First-principles data

With DFT (r2SCAN), we obtain for an O vacancy near the interface of monoclinic-phase HfO2(001) on an amorphous SiO2 layer (2.5 Å into the monoclinic HfO2 from interface 1, total charge +1, reaction: H in the O vacancy → the vacancy + H on a nearby anion) (remark: one path at one site in one model; only H's modes are counted; not checked against measurements) a ZPE correction to the forward barrier (H) of 0.002 eV, a change in forward barrier height due to zero-point energy, deuterated of 0.001 eV, a ΔE_ZPE,rev (H) of -0.110 eV, a zero-point shift of the backward barrier, ²H of -0.078 eV, a ΔE_ZPE (reaction, H) of 0.112 eV and a ZPE correction to the reaction energy (D) of 0.079 eV.
With hybrid DFT (HSE06), we obtain for polar orthorhombic HfO2 (space group Pca2_1) with 3.12% of the cations replaced by Gd and 3.12% by Ta (fully relaxed, one Hf30GdTaO64 special quasirandom structure (SQS), single-domain, x_1 along the long axis and x_3 along P, with P referenced to fluorite) (remark: not checked against measurements) an elastic stiffness constant C11 of 365 GPa, an elastic stiffness constant C22 of 417 GPa, an elastic stiffness constant C33 of 406 GPa, an elastic stiffness constant C23 of 132 GPa, an elastic stiffness constant C13 of 103 GPa and an elastic stiffness constant C12 of 140 GPa.
With HSE06 on r²SCAN geometries, we obtain for an O atom (bonded to 2 In and 2 Zn; 3.99 Å from the defect) at an O vacancy (charge +2; the missing O was bonded to 3 In and 1 Zn; nearest metals Zn at 1.9 Å, In at 2.3 Å, In at 2.6 Å, In at 2.7 Å and In at 3.2 Å) in amorphous In-Zn oxide (In:Zn = 2:1) (remark: such values missed their lab check; a learned potential made the glass) a ¹⁷O quadrupole coupling constant (C_Q) of -2.27 MHz.
Calculations on the gas-phase reaction InEt2(hmds) → InHEt(hmds) + C2H4 (hmds: bis(trimethylsilyl)amido) with transition-state theory on ωB97M(2)//PBE0-D3(BJ) (remark: not checked against measurements) yield a log10(k∞/s⁻¹) at 200 °C of -7.3, a log10(k∞/s⁻¹) at 300 °C of -3.7 and a log10(k∞/s⁻¹) at 400 °C of -1.2.
Calculations on perovskite PdLaO3 (r2SCAN-relaxed structure, c < a < b) with PBEsol + Boltzmann transport with a constant relaxation time (remark: the same calculation in r2SCAN missed its lab check on Hall coefficients for a constant mean free path; the mean Hall coefficient's sign depends on the scattering that is assumed; so anisotropic that a polycrystal's value can lie far from the mean) yield an ordinary Hall coefficient for B ∥ a and ωcτ ≪ 1 at 295 K (RH < 0 for electrons) of 0.007 ×10⁻¹⁰ m³/C, an ordinary Hall effect (OHE) coefficient in a weak b-axis magnetic field at 295 K (negative for electrons) of 2.50 ×10⁻¹⁰ m³/C, an ordinary Hall coefficient R0 in the low-field limit (T = 295 K, H ∥ c, negative for electrons) of 0.799 ×10⁻¹⁰ m³/C and a low-field ordinary Hall constant at 295 K, averaged over field directions (positive if hole-like) of 1.10 ×10⁻¹⁰ m³/C.
With DFT (r2SCAN), we obtain for a freestanding nanowire (growth direction [10-10], diameter 0.65 nm) of WC in P-6m2 (16 atoms per unit cell, composition W8C8) (remark: not checked against measurements; magnetic here, unlike the bulk, perhaps spuriously) an energy per atom relative to the bulk crystal at 0 K of 1.667 eV/atom and an excess energy per unit nominal surface area at 0 K of 4.15 J/m2.
Calculations on the reaction AlMe2(OiPr) → C5H12AlO* + H* (by C-H scission; AlMe2(OiPr) = isopropoxodimethylaluminium) at a full inhibitor layer of butanethiol (bound by BuSH → C4H9S* + ½ H2; 6.1 per nm²) on bare Cu(111) (1.48 nm² cell) with optB88-vdW//r²SCAN+rVV10 (remark: not checked against measurements; a surface atom is drawn up, over an unknown barrier; from a constrained structure, not a true saddle) yield a TS energy relative to separated reactants of 2.47 eV, an energy barrier with respect to the adsorbed state of 3.00 eV and a TS energy on the inhibited surface relative to that on the uninhibited surface, each at its best site of 2.90 eV.
Calculations on gallium-doped silicon (Fd-3m) with a substitutional dopant concentration of 7.7×10²⁰ cm⁻³ (1.56 at.%) (neutral dopants on a regular lattice, r2SCAN cell of the dopant-free crystal, SOC off) with HSE06 on r²SCAN geometries (remark: not checked against measurements) yield a hole–dopant coupling strength (RMS matrix element × cell volume, Δk = 0.58 Å⁻¹, 0.29 eV from the VBM) of 79 eV Å³.
Calculations on a V_Si-Se_Si pair in diamond cubic Si (total magnetization (μB): 1 for q = +1, 2 for q = 0) with HISS (remark: the spin is unsure; the carrier changes its orbital on the way; from an extrapolated curve; such barriers missed their lab check, and real ones can be far lower) yield a classical electron capture barrier at charge +1 from the configuration coordinate diagram of 0.24 eV and a classical h⁺ capture barrier (CCD curve crossing, q_initial = 0) of 0.27 eV.
Calculations on the gas-phase reaction HCOOH → H2O + CO with r²SCAN-D4//PBE0-D3(BJ) (remark: not checked against measurements) yield a reaction enthalpy at 298 K of 65.4 kJ mol⁻¹.
With r²SCAN + Boltzmann transport, we obtain for Mo/Si-terminated A15 Mo3Si(100) roughened by 0.5 monolayer of its own atoms on random lattice sites (2-sample average, 95 Å² lateral cell) (remark: this method missed its lab check on pure metals) a surface diffuseness 1 − p (0 = fully specular) of 0.819, a thickness-normalized surface resistivity contribution, Δρ·t per surface, thick film, current-direction average of 16.35 μΩ cm nm, a single-surface contribution to Δρ·d in a thick film with current along the better-conducting of two orthogonal in-plane axes of 15.81 μΩ cm nm and a size-effect resistivity increment times thickness for each surface of a thick film, current parallel to the more resistive of two mutually perpendicular surface axes of 16.89 μΩ cm nm.
Calculations on a Si dangling bond (backed by two Si and one O) near the interface of SiO2 on Si0.75Ge0.25(001) strained to Si (0.7 Å into the Si0.75Ge0.25 from interface 2, total charge 0, reaction: Si-H + H′2 → Si-H′ + HH′) with r²SCAN+rVV10 + transition-state theory with a kT/h prefactor (remark: one path at one site in one model; the products have a lower arrangement; the same calculation in HSE06 missed its lab check) yield a log10(k_rev/s⁻¹) with zero-point energy correction at 125 °C of -3.2 and a log10(k_rev/s⁻¹) with zero-point energy correction at 400 °C of 3.6.
With transition-state theory on rev-vdW-DF2//r²SCAN+rVV10, we obtain for the reaction O-AlMe2* → O-Al(CH2)* + CH4 (hydrogen transfer between ligands; following O-H* + AlMe3 → O-AlMe2* + CH4; the grafted Al is bonded to one O and one OH of the surface) on hydroxylated α-cristobalite SiO2(101) with 4.9 single silanols per nm² (1.63 nm² slab cell) (remark: not checked against measurements; a lower path may exist) a log10 of k in 1/s for the activated step at a temperature of 100 °C of -25.6, a log10 of k in 1/s for the activated step at a temperature of 200 °C of -17.4, a log10 of k in 1/s for the activated step at a temperature of 300 °C of -12.0 and a log10 of k in 1/s for the activated step at a temperature of 400 °C of -8.3.
Calculations on gaseous GeH2(NMe2) (name: (dimethylamido)dihydridogermanium) with ωB97M-V without VV10//ωB97X-D3(BJ) yield a dipole moment μ of 1.22 D.
Calculations on the gas-phase ion-pair formation e⁻ + Ru(CO)3(CNMe) → Ru(CO)3⁺ + CNMe⁻ (as loosely held pieces) + e⁻ (CNMe: methyl isocyanide) with B2GP-PLYP-D3(BJ)//ωB97X-D3(BJ) (remark: not checked against measurements) yield a thermochemical threshold Eth(0 K) of 10.13 eV.
With B3LYP-D4/C-PCM, we obtain for the first transition state in the aqueous cleavage of the Si-O bond of Si(OH)3-OSO2OH (a cluster model of SiO2 in sulfuric acid) by OH⁻ (3 further explicit waters, etchant at 1 mol/L, associative path; at this point: Si-O forms) a silicon–oxygen separation along the bond to the leaving group of 1.729 Å, a magnitude of the imaginary vibrational frequency of 143 cm⁻¹, an incipient Si–O bond length of 2.308 Å and an angle between the incoming and leaving groups at the reaction center of 176 degrees.